First-principles data

crystal & case & method & remark & result \\
\hline
solid SbF3 & molecular crystal, space group Ama2, 2 formula units per primitive cell & r2SCAN-D4//rev-vdW-DF2 & the same calculation in rev-vdW-DF2 missed its lab check on differences between like compounds; melting and decomposition are ignored; the crystal's bond lengths may be wrong, to judge by measurements & log10(p_vap/Pa) at 25 °C -5.4; log10(p_vap/Pa) at 150 °C 0.4; log10(p_vap/Pa) at 200 °C 1.8; log10(p_vap/Pa) at 250 °C 2.9; temperature at which the vapour pressure of the solid reaches 1 Torr 487 K \\
solid Al(hfac)3 & molecular crystal, space group P21/c, Z = 4 in the primitive cell, hypothetical structure based on the Cr analogue & r2SCAN+rVV10//rev-vdW-DF2 & the same calculation in rev-vdW-DF2 missed its lab check on differences between like compounds; melting and decomposition are ignored; a very soft mode may overstate the entropy and pressure & log10(p_vap/Pa) at -25 °C -8.8; log10(p_vap/Pa) at 25 °C -3.6; log10(p_vap/Pa) at 75 °C 0.1; temperature at which the vapour pressure of the solid reaches 1 Torr 383 K \\
solid Hf(C5H4Me)2Cl2 & molecular crystal, space group Pnma, 4 formula units per primitive cell & rev-vdW-DF2 & this method missed its lab check on differences between like compounds; melting and decomposition are ignored; this method overstates metal-organics' vapor pressures, on average over tenfold; this functional's sublimation energies depend on the pseudopotentials & log10(p_vap/Pa) at 25 °C -4.2; log10(p_vap/Pa) at 100 °C 0.0; log10(p_vap/Pa) at 150 °C 1.9; log10(p_vap/Pa) at 200 °C 3.4; temperature at which the vapour pressure of the solid reaches 1 Torr 431 K \\
solid Cu(C7H10F6NO)2 (C7H10F6NO has SMILES CNC(C)CC([O-])(C(F)(F)F)C(F)(F)F) & molecular crystal, space group P2/c, 2 formula units per primitive cell & r2SCAN+rVV10//rev-vdW-DF2 & the same calculation in rev-vdW-DF2 missed its lab check on differences between like compounds; melting and decomposition are ignored & log10(p_vap/Pa) at 25 °C -6.9; log10(p_vap/Pa) at 100 °C -2.2; log10(p_vap/Pa) at 150 °C 0.0; log10(p_vap/Pa) at 200 °C 1.7; temperature at which the vapour pressure of the solid reaches 1 Torr 489 K \\